PBEsol predicts that the (100) facet of Cs2CuAuBr6 in I4/mmm (11.3 Å film) has a surface formation energy of 0.12 J/m².

r2SCAN predicts that the (100) surface of FeCoHfSi2 in I-4m2 (3.8 Å film) has a surface formation energy of 2.16 J/m².

PBEsol gives the (111) facet of Mg2Rh6C in Fm-3m (18.1 Å film) a surface formation energy of 2.12 J/m².

PET-MAD-S 1.6 (machine-learned potential) predicts that the (100) surface of MgPd2Ag6 in C2/m (11.5 Å film) has a surface formation energy of 1.17 J/m².

r2SCAN gives the (11-20) facet of MgPb2S2Se in P3m1 (4.1 Å film) a surface formation energy of 0.21 J/m².

SevenNet-l3i5 (machine-learned potential) gives the (100) facet of YZnNiGe2 in I-4m2 (6.0 Å film) a surface formation energy of 0.94 J/m².

r2SCAN predicts that the (001) surface of MnRhP in Pnma (14.0 Å film) has a surface formation energy of 1.47 J/m².

BEEF-vdW gives the (10-11) facet of Ba4Zn2In in R-3m (9.8 Å film) (remark: doubtful: it includes the strain energy of another functional's geometry) a surface formation energy of 0.32 J/m².